Al₂In₃GaN₆ in Cm, no. 8 by PET-MAD-S 1.6 (machine-learned potential) => mean atomic volume 13 Å³ per atom
PtNiGe₂(010) surface in Pmc2₁, no. 26, 5.9 Å thick layer by LDA => surface energy per unit area 2.0 J m⁻²
zinc-blende boron phosphide in F4̄3m, no. 216, oxygen-on-phosphorus substitution (O_P), 1/27 substitution by PBEsol (remark: doubtful) => energy of substitution 1.0 eV
TaVO5 in P21/m, (010) surface, 7.5 Å film by r2SCAN+rVV10 => ionisation energy 7.0 eV
wurtzite aluminum arsenide in P6₃mc, no. 186 by GFN1-xTB (tight binding) => incompressibility 67 GPa [lab value: AlAs (F-43m): bulk modulus = 78.1 GPa]
RuIr₂(0001) surface in P3̄m1, no. 164, 13.4 Å thick layer by PBE => avg. NN distance rNN 2.669 angstrom, slab thickness between the outermost nuclei 10.97 angstrom, separation of the closest pair of atoms 2.658 angstrom
GeC₂Si₃N₈ in Pm, no. 6 by PBEsol => average electron effective mass 0.50 m_0
orthorhombic NaH₂N, neutral native sodium interstitial (Naᵢ), 32-atom cell, μi = μi(pure element) by rSCAN (remark: doubtful: it includes the strain energy of another functional's geometry) => formation energy 1.0 eV